Computed values

crystal, symmetry, functional, remark, Rb₃RhCl₆–Rb₃RhF₆ mixing energy (P3̄m1 endmembers as reference) [meV/atom]
Rb3RhCl5F, Cm, DFT-HSE06, doubtful: the cell and its end members may not have kept one structure, 6.329